Sc2WB6 in P6/mmm, hexagonal was studied in DFT-HSE06 (remark: doubtful: it includes the strain energy of another functional's geometry), where its energy of formation equals -0.8 eV/atom.